First-principles data

A15 V3Au (Pm-3n) by PBEsol+DMFT → largest paramagnetic-state d-shell local moment at long times 0.529 Bohr magnetons, largest instantaneous d-shell magnetic moment 1.993 Bohr magnetons
VRb2Cl3F (#71), (100) surface, thickness t = 8.4 Å by PBEsol+DMFT (remark: not the ground state) → largest paramagnetic-state d-shell local moment at long times 2.966 Bohr magnetons, largest instantaneous d-shell magnetic moment 3.019 Bohr magnetons
LaCr2Si2C (P4/mmm) by PBEsol+DMFT → largest paramagnetic-state d-shell local moment at long times 0.574 Bohr magnetons, largest instantaneous d-shell magnetic moment 1.965 Bohr magnetons, QP mass enhancement 1.579
NaFeGe2O6 (C2/c) by PBEsol+DMFT (remark: not the ground state) → largest paramagnetic-state d-shell local moment at long times 4.724 Bohr magnetons, largest instantaneous d-shell magnetic moment 4.749 Bohr magnetons
Mn4As6S3 (R3m) by PBEsol+DMFT → largest paramagnetic-state d-shell local moment at long times 0.090 Bohr magnetons, largest instantaneous d-shell magnetic moment 1.951 Bohr magnetons
FeLaF6 (#225), (001) surface, thickness t = 4.3 Å by PBEsol+DMFT → largest paramagnetic-state d-shell local moment at long times 4.801 Bohr magnetons, largest instantaneous d-shell magnetic moment 4.820 Bohr magnetons
IrRu2Si3 (#123) by PBEsol+DMFT → largest paramagnetic-state d-shell local moment at long times 0.089 Bohr magnetons, largest instantaneous d-shell magnetic moment 1.408 Bohr magnetons, QP mass enhancement 1.045
Fe3PtNi4 (P-1) by PBEsol+DMFT → largest paramagnetic-state d-shell local moment at long times 2.349 Bohr magnetons, largest instantaneous d-shell magnetic moment 2.651 Bohr magnetons